Calculated properties

According to r²SCAN, Hf2NaN3 (P-3m1, trigonal) (remark: doubtful) has a hole effective mass m_h* harmonically averaged over directions of 0.476 m0.
According to r²SCAN, Cd2Pb3S3Te2 (R3m, rhombohedral) (+1.5% uniaxial strain along [1-100]) has a hole effective mass m_h* harmonically averaged over directions of 0.484 m0, an elastic strain energy of 0.754 meV atom⁻¹ and a uniaxial normal stress (compression negative) of 0.643 GPa.